Simulation summary

| Crystal | System | Functional | Ge–Se distance to the leaving group [Å] | Ge–Cl bond distance (new bond) [Å] | Entering group–reaction centre–leaving group bond angle [°] |
|---|---|---|---|---|---|
| the intermediate in the aqueous cleavage of the Ge-Se bond of GeH2(OH)-SeGeH3 (a cluster model of GeSe) by HCl | 3 further explicit waters, etchant at 1 mol/L, its parts already together, associative path; at this point: adduct | B3LYP-D4/C-PCM | 2.395 | 2.793 | 83 |